crystal & symmetry & system & functional & remark & total magnetic moment per cell [μ_B] \\
\hline
InPO4 & I-4 & point defect Vac_P^{×}, calculated in a cell of 30 atoms & DFT-PBEsol & doubtful: two programs disagree under PBEsol & 1 \\